DFT results

formula & symmetry & theory & result \\
\hline
Sc3AlN4 & Cmmm & r²SCAN & volume 10.7 Å3/atom \\
Hf$_{2}$S$_{2}$Se$_{4}$Ta & P3m1 & HSE06 & calculated energy gap 0.00 eV \\